DFT results

According to harmonic transition-state theory on r²SCAN+rVV10//rev-vdW-DF2, the reaction Ru(acac)3* → Ru(CH3C(O)CHC(CH2)O)(acac)2* + H* on Ru(0001) precovered with 5.0 H per nm² (1.59 nm² cell, acac: acetylacetonate) (remark: the same calculation in rev-vdW-DF2 missed its lab check on clean surfaces' barriers; the search may have missed a lower arrangement of the layer; may be too fast, as any rise to the separated fragments isn't counted) has a log10 of the forward rate constant in s⁻¹ at 200 °C of 12.8, a log10 of the forward rate constant in s⁻¹ at 300 °C of 12.7 and a log10 of the forward rate constant in s⁻¹ at 400 °C of 12.7. According to harmonic transition-state theory on rev-vdW-DF2, the reaction MoO(OH)* → MoO2* + H* on Mo(110) (remark: this method missed its lab check on barriers) has a log10 of the forward rate constant in s⁻¹ at 200 °C of 7.9, a log10 of the forward rate constant in s⁻¹ at 300 °C of 8.8, a log10 of the forward rate constant in s⁻¹ at 400 °C of 9.5 and a base-10 logarithm of the per-site reverse rate constant in s⁻¹ at 300 °C and unit coverages of -0.2. At the harmonic transition-state theory on optB88-vdW//rev-vdW-DF2 level, the reaction RhCl(CO)2* → Rh(CO)2* + Cl* on Rh(111) precovered with 23.8 B per nm² (1.01 nm² cell) (remark: the same calculation in rev-vdW-DF2 missed its lab check on clean surfaces' barriers; the surface itself rearranges; an adsorbed state may be short-lived; it may split as it lands; the layer has a lower arrangement that the search missed; the barrier may be too high, as the path starts above the reactants' lowest state; the saddle has no imaginary mode on a rigid slab; the layer rearranges into a lower form than its reference; may be too fast, as any rise to the separated fragments isn't counted) shows a log10 of the forward rate constant in s⁻¹ at 200 °C of 9.7, a log10 of the forward rate constant in s⁻¹ at 300 °C of 10.2 and a log10 of the forward rate constant in s⁻¹ at 400 °C of 10.5. At the harmonic transition-state theory on RPBE//rev-vdW-DF2 level, the reaction COOH* → CO* + OH* on Ir(111) shows a log10 of the forward rate constant in s⁻¹ at 200 °C of 9.3, a log10 of the forward rate constant in s⁻¹ at 300 °C of 10.0, a log10 of the forward rate constant in s⁻¹ at 400 °C of 10.5 and a base-10 logarithm of the per-site reverse rate constant in s⁻¹ at 300 °C and unit coverages of 6.1.